{"compound": "GaIrSc", "space_group": "P6̄2m", "method": "vdW-DF-C09", "theoretical Eg [eV]": 0.00}
{"compound": "C₂Ge₁₀Si₃Sn", "space_group": "Cm", "method": "DFT (PBEsol)", "theoretical Eg [eV]": 0.00}